Calculated properties

Task: estimate the B3LYP-D4/C-PCM with no outer waters result for the aqueous species Ni(NCS)(H2O)5⁺ (octahedral, triplet, ligand bound by 1 N; ligand, in any protonation state: thiocyanate).
Answer: bond length from Ni to the ligand's N 1.991 Å, shortest bond length from Ni to water 2.099 Å and longest bond length from Ni to water 2.113 Å